DFT results

Crystal; System; Method; Remark; Quadrupole coupling C_Q of ⁶⁷Zn [MHz]
amorphous In-Zn oxide (In:Zn = 1:2); "Zn atom (bonded to 4 O; 3.68 Å from the defect) at an O vacancy (charge 0; the missing O was bonded to 2 In and 2 Zn; nearest metals Zn at 1.7 Å, In at 2.1 Å, In at 2.1 Å, Zn at 2.7 Å and Zn at 3.3 Å)"; HSE06 on r2SCAN geometries; "such values missed their lab check; a learned potential made the glass; it may ionize in a larger cell"; 16.2
amorphous In-Ga-Zn-O (In:Ga:Zn = 2:1:3); "Zn atom (bonded to 4 O; 3.68 Å from the defect) at an O vacancy holding one H (charge +1; as H on metal; the missing O was bonded to 4 In; nearest metals In at 2.1 Å, In at 2.2 Å, In at 2.4 Å, In at 2.7 Å and Zn at 3.0 Å)"; HSE06 on r2SCAN geometries; "such values missed their lab check; a learned potential made the glass"; 19.8